tetragonal CaCdTe2 in #123
functional: r²SCAN
V/N: 30.5 Å^3/atom